Computed values

formula; space group; functional; formation energy [eV per atom]
trigonal PtB; P-3m1; r2SCAN meta-GGA; -0.20